First-principles data

[PBEsol0] WMoS3Se (P-6m2), V substituting for W (site 2 of 2), 1 in 6: calculated widest gap near the Fermi level = 0.477 eV, calculated gap between filled and empty levels = 0.000 eV
[HSE06 hybrid DFT] In7GaSe8, sheet: calculated widest gap near the Fermi level = 2.306 eV, calculated gap between filled and empty levels = 2.306 eV
[r2SCAN+rVV10] MgAl2Se4 (#82), neutral Al interstitial (Al_i), 35-atom host supercell: calculated widest gap near the Fermi level = 1.189 eV, calculated gap between filled and empty levels = 0.409 eV
[HSE06 hybrid DFT] Bi2S3 (#2), neutral missing Bi atom (v_Bi) (site 3 of 3), 30-atom host supercell: calculated widest gap near the Fermi level = 1.494 eV, calculated gap between filled and empty levels = 0.000 eV; vs measured: undoped Bi2S3 (phase not stated): band gap = 1.3 eV (direct, approximate)
[HSE06 hybrid DFT] InGa3Se4Te2 (Cm), neutral In interstitial, 30-atom cell: calculated widest gap near the Fermi level = 0.319 eV, calculated gap between filled and empty levels = 0.000 eV
[HLE17] Y3O4Br (#63), I incorporated on the Br sublattice (I_Br), I doping level: 16.7%: calculated widest gap near the Fermi level = 5.449 eV, calculated gap between filled and empty levels = 5.449 eV
[HSE06 hybrid DFT] chalcopyrite-type ZnGeP2, Pb incorporated on the Zn sublattice (Pb_Zn), 1/8 substitution: calculated widest gap near the Fermi level = 0.341 eV, calculated gap between filled and empty levels = 0.000 eV; vs measured: undoped ZnGeP2 (chalcopyrite, I-42d): band gap = 2.2 eV (0 K, direct)
[LAK] PtI3 (#15), Ir incorporated on the Pt sublattice (Ir_Pt) (6-fold site), 1/8 substitution: calculated widest gap near the Fermi level = 0.679 eV, calculated gap between filled and empty levels = 0.000 eV
[PBE0] MgVO3 (Cmcm), Bi substituting for Mg, 1 in 6 (remark: doubtful): calculated widest gap near the Fermi level = 2.338 eV
[HSE06 hybrid DFT] Ag2CuAsS4 (#82), Hg incorporated on the Ag sublattice (Hg_Ag) (site 1 of 2), 1/8 substitution (remark: doubtful): calculated widest gap near the Fermi level = 0.915 eV
[RS-DDH] β-Al2TiO5, Cr incorporated on the Al sublattice (Cr_Al), Cr doping level: 25%: calculated widest gap near the Fermi level = 3.950 eV, calculated gap between filled and empty levels = 3.950 eV, net spin moment of the cell = 3 μB, largest spin moment on one atom = 2.519 μB
[HSE06 hybrid DFT] Na3Sr3P2Sb (#157): calculated widest gap near the Fermi level = 1.524 eV, calculated gap between filled and empty levels = 1.524 eV
[HSE06 hybrid DFT] AgInSe2 (#166), Ca incorporated on the In sublattice (Ca_In), Ca doping level: 14.3%: calculated widest gap near the Fermi level = 0.590 eV, calculated gap between filled and empty levels = 0.000 eV; vs measured: undoped AgInSe2 (chalcopyrite, I-42d): band gap = 1.24 eV (300 K)
[DD-RSH-CAM] Cs3TeO4F (#215): calculated widest gap near the Fermi level = 8.218 eV, calculated gap between filled and empty levels = 8.218 eV
[M08-HX] ScInAl2N4 (#25): calculated widest gap near the Fermi level = 5.630 eV, calculated gap between filled and empty levels = 5.630 eV
[HSE06 hybrid DFT] Pb5S3Se2 (#12), P incorporated on the S sublattice (P_S) (site 1 of 2), 1/9 substitution: calculated widest gap near the Fermi level = 0.557 eV, calculated gap between filled and empty levels = 0.000 eV